Simulation summary

r2SCAN gives a neutral hydrogen vacancy defect (v_H) (next to 6 Rb) in Rb3KH4 [#221] (32-atom cell, from the pure elements) a defect formation enthalpy ΔHf of 1.04 eV.